## KAuO2 (space group Cmcm, no. 63), +2% [001] uniaxial strain, lateral dimensions fixed
PBE+D3 results
calculated lowest direct bandgap: 1.663 eV

## MgH2SeO5 (space group C2/c, no. 15), fixed MgH2SO5 cell
HSE03 results
calculated lowest direct bandgap: 5.649 eV